We ran SevenNet-0 (machine-learned potential) on Sr2ZrPbO6 (P21/c) and found that its bulk modulus B<sub>0</sub> is 125 GPa.
We ran PET-OMat-S+D3(BJ) (machine-learned potential) on Mg2SnZnSe4 (C2/m) and found that its bulk modulus B<sub>0</sub> is 63 GPa.
When Ca6Pt2Au (P-31m) is calculated with PET-OMat-S (machine-learned potential), the bulk modulus B<sub>0</sub> is 25 GPa.
When Ag3 Ir1 Sr4 (#166) is calculated with DFT-HSE06, the bulk modulus B<sub>0</sub> is 33 GPa.
We ran N12 on Ag2 As2 Ba1 Mg1 O8 (#147) and found that its bulk modulus B<sub>0</sub> is 90 GPa.
When Ta1 Zn3 (#187) is calculated with PET-OMat-S (machine-learned potential), the bulk modulus B<sub>0</sub> is 99 GPa.
When Co5B2 (C2/c) is calculated with SevenNet-l3i5 (machine-learned potential), the bulk modulus B<sub>0</sub> is 243 GPa.
When Li2 Nb1 S4 V1 (#187) is calculated with DFT-r2SCAN, the bulk modulus B<sub>0</sub> is 85 GPa.
We ran MACE-MPA-0 (machine-learned potential) on FeCo3Pd3 (R3m) and found that its bulk modulus B<sub>0</sub> is 170 GPa.
When C1 Ge1 O4 (#82) is calculated with DFT-PBEsol, the bulk modulus B<sub>0</sub> is 61 GPa.
We ran DFT-PBEsol on Ge1 N4 Y2 Zn1 (#121) and found that its bulk modulus B<sub>0</sub> is 128 GPa.
We ran DFT-PBEsol on Mo2 V5 (#139) and found that its bulk modulus B<sub>0</sub> is 219 GPa.
When Ag1 Au8 Pb2 (#12) is calculated with PET-OMAD-S (machine-learned potential), the bulk modulus B<sub>0</sub> is 94 GPa.
We ran PET-MAD-S 1.6 (machine-learned potential) on Ba4 Bi1 I1 Te2 (#139) and found that its bulk modulus B<sub>0</sub> is 26 GPa.
We ran PET-MAD-S 1.6 (machine-learned potential) on H1 Mg1 P1 Ra1 (#156) and found that its bulk modulus B<sub>0</sub> is 42 GPa.
We ran SevenNet-l3i5 (machine-learned potential) on Al1 B1 Ga4 P4 Sb2 (#8) and found that its bulk modulus B<sub>0</sub> is 61 GPa.